When a surface Ru atom (bonded to O and 9 Ru, and to C of the adsorbate; 1.1 Å below the adsorbate-free surface's top heavy atom; one of 2 alike) beside intact adsorbed CF2 on (0001) face of ruthenium with 25% of its hcp hollows filled by oxygen in a 2×2 superstructure (at a coverage of 0.99/nm²) is calculated with r²SCAN+rVV10 (remark: at best metastable, as a reacted form is lower), the Ru-O bond distance is 2.04 Å, the shortest Ru–Ru bond length is 2.60 Å, the largest bonded Ru–Ru distance is 2.84 Å and the substrate–adsorbate bond distance d(Ru–C) is 2.04 Å.